Calculated properties

## Zr2N2S (space group P-3m1), (0001) surface, ending in half a plane of S over Zr
DFT (r2SCAN) results
surface energy: 1.15 J/m^2

## B0.967Ru0.033As (space group F-43m), random alloy
DFT (r2SCAN) results
cell volume per atom: 13.9 Å3/atom

## ScSbSe3 (space group R3m), interstitial H
r2SCAN+rVV10 with HSE06 band edges results
remark: further charges may be stable
transition level (+/-) above Ev: 0.73 eV
transition level (+/-) below Ec: 0.51 eV

## Mn3Ru3ZnP4(11-20) surface (space group No. 187), outermost layer P, subsurface Ru
DFT (r2SCAN) results
surface relaxation Δz of the outer P atoms (relative to the slab center, outward positive): -0.02 Å

## Cu2ZnSiTeS3 (space group No. 8), H interstitial defect
hybrid DFT (HSE06) results
transition level (+/-) above Ev: 0.63 eV
transition level (+/-) below Ec: 1.21 eV

## Ba4YPt3O12(0 1 0) surface (space group No. 12), outermost layer 2 O, subsurface 2 O and Ba4YPt3O4
DFT (r2SCAN) results
surface energy: 1.22 J/m^2

## MoSeS (space group P-6m2), Nb on Mo's site, site 1a at 0 0 0, in the growth that favours it most
r2SCAN+rVV10 with HSE06 band edges results
remark: further charges may be stable
defect formation energy ΔHD,q (q = 0, EF = EV): 0.06 eV
defect formation energy ΔHD,q (q = -1, EF = EV): 0.14 eV

## antiperovskite Na3OCl, Ca at the Na position
r2SCAN with HSE06 band edges results
remark: further charges may be stable
donor level (+/0) above Ev: 3.56 eV
donor level (+/0) below Ec: 0.02 eV

## CaNb(PO4)2(0 0 1) surface (space group No. 12), outermost layer a half layer of Ca, subsurface O
DFT (r2SCAN) results
surface energy: 0.78 J/m^2

## CuGa2S4(1 0 0) surface (space group No. 111), outermost layer a half layer of Ga, subsurface 2 S
DFT (r2SCAN) results
surface relaxation Δz of the outer Ga atoms (relative to the slab center, outward positive): -2.05 Å

## MgFeIr4Ga2(1 0 1) surface (space group No. 123), outermost layer a half layer of Ir, subsurface MgFe, 2 Ir and 2 Ga
DFT (r2SCAN) results
work function: 4.47 eV

## perovskite YTiO3(1 0 0) surface, outermost layer 2 O, subsurface Y
DFT (r2SCAN) results
sphere-integrated magnetisation of the outermost titanium atoms: 0.47 μB

## monoclinic Ga2O3, pair made of a vacancy on the Ga sublattice and N at the O position
hybrid DFT (HSE06) results
remark: N_O–v_Ga can rearrange into a lower defect; v_Ga(+2) can rearrange into a lower defect; the host may rearrange around v_Ga(+2); v_Ga can rearrange into a lower defect
pairing energy (positive means attraction) for Fermi level at the host's own trapped hole's level: 5.90 eV

## NaHf2(AsO4)3 (space group R-3c), Na vacancy
r2SCAN with HSE06 band edges results
remark: further charges may be stable
acceptor level (0/-) above Ev: 1.23 eV
acceptor level (0/-) below Ec: 4.96 eV

## Bi2CuSbO6 (space group No. 14), vacancy on the Bi sublattice, in the growth that favours it most
r2SCAN with HSE06 band edges results
remark: further charges may be stable
E_form (EF at midgap): 0.05 eV

## Fe2GeO5 (space group P-1), (001) surface, ending in 2 O over Fe and O
r2SCAN+U results
calculated surface band gap: 1.67 eV